DFT results

r²SCAN predicts that the 12 O atoms (those within 4 Å of the defect) at interstitial H (charge -1; as H on metal; nearest metals Zn at 1.6 Å, In at 2.3 Å, In at 2.6 Å, Ga at 3.4 Å and In at 3.6 Å) in a-In–Ga–Zn–O with cation ratio In:Ga:Zn = 2:2:1 (remark: not checked against measurements; a learned potential made the glass; usually not the lowest form at this charge; without the cell's charged background, about 0.2 eV higher per unit of positive charge) has an initial-state contribution to the mean oxygen 1s binding-energy shift from the same atoms in the absence of the defect of -0.04 eV.
PBE0-D3(BJ) gives gaseous Zn(OAc)2 a μ of 0.13 D, a HOMO eigenvalue of -8.35 eV, a calculated energy difference between the LUMO and the HOMO of 7.80 eV, a ZPE correction to the electronic energy of 269.8 kJ/mol, a standard molar entropy S°_m(298 K) of 438 J/(mol K) and a harmonic IR peak position of the most intense band of 1587 1/cm.
DLPNO-CCSD(T)/CBS//B3LYP-D4 plus ωB97M-V/SMD solvation predicts that the aqueous Ge(SiH₃)(OH)₂-SiH₃ + HF reaction (Ge–Si cleavage, SiGe cluster model) (1 M etchant, 3 more waters treated explicitly, associative channel) (remark: this method missed its lab check) has a G_rel of the reactant complex (RC) at 25 °C, with the infinitely separated reactants set to zero of 17.7 kJ/mol, a free-energy difference at 25 °C (first intermediate, an adduct, minus separated reactants) of 73.2 kJ/mol, a ΔG_TS2 relative to the free reactants (Ge-Si breaking, T = 25 °C) of 163.9 kJ/mol, a relative Gibbs energy ΔG of INT2 (bond cleaved, incoming group bound to the central atom, 25 °C, separated reactants as zero) of 155.3 kJ/mol and a ΔGPC relative to isolated reactants (T = 25 °C) of -17.8 kJ/mol.
ωB97M-V//ωB97X-D3(BJ) gives gaseous MoBr5 (name: molybdenum pentabromide) (remark: not checked against measurements) an EA_vert of 3.74 eV, an AEA of 4.44 eV and a vertical detachment energy of the anion of 4.51 eV.
HSE06 ΔSCF on r²SCAN+rVV10 geometries predicts that a C atom (in C2H5Cl3Mo; bonded to 3 H and C) of the adsorbed product of the step O-MoCl4* + BEt3 → O-MoEtCl3* + BEt2Cl (earlier: MoCl5 binds at O-H and loses Cl as HCl) on (101) face of alpha-cristobalite SiO₂ carrying 4.9 hydroxyls per square nanometre as single silanols (surface coverage 0.61 nm⁻²) (remark: its lab check passed, but had no case like this; the product may have lower forms) has a C 1s binding energy (referenced to the vacuum level of the adsorbate-free surface, calibrated to one measured line) of 290.59 eV.
GGA-PBEsol predicts that the band of the symmetric Si-H stretch of SiH2 bonded to Si (one mode per cell) at the reacting site after the step Si2H6(g) → Si2H5* + H* (at the two atoms of one dimer (bare Si and bare Si)) on clean Si0.75Ge0.25(001)-2×1 (2.4 nm² cell) (remark: not checked against measurements; the product may have lower forms) has a per-cell infrared absorption intensity for light polarized normal to the surface of 0.1 km/mol.
HSE06 on r²SCAN geometries gives a Zn atom (bonded to 4 O; 3.85 Å from the defect) at an O vacancy holding one H (charge +1; as H on metal; the missing O was bonded to 2 In and 1 Ga; nearest metals Ga at 1.8 Å, In at 2.0 Å, In at 2.4 Å, Zn at 3.2 Å and Zn at 3.3 Å) in amorphous InGaZnO4 (cooled at 3 K/ps) (remark: such values missed their lab check; a learned potential made the glass) a ⁶⁷Zn NQCC (C_Q) of -10.0 MHz.
HSE06 predicts that C on Si's site next to a vacancy of Si in beta-Si3N4 in P63/m (charge 0, spin 1, about C1 symmetry, nucleus: C with 3 N at 1.28 to 1.43 Å, part of the defect, 3.46 Å from the atom with the most spin) (remark: the ground state is unsure) has an isotropic ¹³C hyperfine coupling constant of -1.12 MHz, a ¹³C anisotropic hyperfine parameter b (A∥ = a + 2b) of 0.26 MHz, an integrated spin magnetization in the atom's Voronoi volume of 0.000 electrons and an atomic p spin population ρp (PAW sphere) of -0.002 electrons.
optB88-vdW//rev-vdW-DF2 gives the decomposition of chemisorbed or physisorbed CH₃C(CH)CH₂ to surface-bound CH₃C(CH)CH and H on Al/Sc-terminated Al₃Sc(111) (remark: not checked against measurements) a reaction energy with each species adsorbed separately of -0.45 eV.
CCSD(T)//ωB97X-D3(BJ) gives gaseous OEt (name: ethoxyl radical) (remark: not checked against measurements; a structure keeps a stray imaginary mode) a vertical ionisation energy (VIE) of 10.45 eV, an IE_ad (rearranged cation structure) of 6.32 eV and an EA_vert of 1.51 eV.
r²SCAN-D4//ωB97X-D3(BJ) gives the electron-impact fragmentation of HSCH₂CH₂SH gas into a rearranged HSCH₂CH₂S⁺ cation and the atomic anion H⁻ (parent molecule: 1,2-ethanedithiol) (remark: not checked against measurements) a thermodynamic energy threshold E_thr at 0 K of 9.42 eV.
LAK + Boltzmann transport with a constant mean free path gives MgNi3B2 in P6422 (r2SCAN structure) (remark: the same calculation in r2SCAN missed its lab check; so anisotropic that a polycrystal's value can lie far from the mean) a nH(295 K) from the magnitude of the mean Hall coefficient of 0.575 ×10²² cm⁻³ and a Hall mobility μH at 295 K per nanometer of mean free path of 2.57 cm²/(V s).
rev-vdW-DF2 gives CH₂CH* → CH₂C* + H* on Mo(110) a length of the breaking C-H bond in the transition state of 1.75 angstrom, a modulus of the imaginary harmonic frequency of the transition structure on a rigid slab of 861 1/cm, a net Bader charge of the adsorbate at the transition state of -1.12 e and a ZPE correction to Ea,fwd of -0.13 eV.
HSE06 predicts that one Cl atom replacing one O atom in a-Ga₂O₃ (at an O site with original Ga–O bond lengths of 1.90, 1.90 and 1.98 Å) (remark: a learned potential made the glass; not checked against measurements; one site in one model) has an O vacancy filling energy relative to ½Cl₂ (q = 0 empty, q = +1 filled, EF at the CBM, negative if exothermic) of -0.85 eV and an O vacancy filling energy relative to ½Cl₂ (q = +2 empty, q = +1 filled, EF at the CBM, negative if exothermic) of -2.09 eV.
HISS gives a Re atom occupying a Hf lattice site (Re_Hf) in monoclinic hafnium(IV) oxide (total spin moment of 1 μB in the -2 charge state and 0 μB in the -3 charge state, with a metastable structure in the -2 charge state) (remark: one charge is never the lowest (negative U); the host also self-traps holes; such values missed their lab check) a vertical emission energy for radiative capture of a hole by the defect in charge state -3 of 4.69 eV.
PBE0-D3(BJ)//ωB97X-D3(BJ) predicts that the gas-phase dissociative ionization e⁻ + MoO(NMe2) → Mo(NMe2)⁺ + O + 2 e⁻ (remark: not checked against measurements) has a thermodynamic energy threshold E_thr at 0 K of 12.54 eV.